hexagonal BaO [P6_3/mmc, No. 194]; DFT-r2SCAN; calculated Eg^dir: 2.525 eV [experimental value: BaO (NaCl type, Fm-3m): smallest direct gap 3.98 eV (single crystal, 2 K, direct gap at X point)]
AuCd2AlSe4 [I-42m], on the lattice of AgCd2AlSe4; N12 (remark: without LO-TO splitting); highest-frequency Γ mode without LO–TO splitting: 337 cm⁻¹
cubic CdRh2 [Fd-3m, No. 227]; DFT-r2SCAN; ρ_calc: 10.88 g/cm^3; mean distance to the closest neighbouring atom: 2.729 angstrom; lattice constant a: 7.298 angstrom; average Cd-site bond length (16 nearest neighbors): 3.059 angstrom
Sr2GaAl [R3m]; r2SCAN-L; calculated bandgap energy: 0.00 eV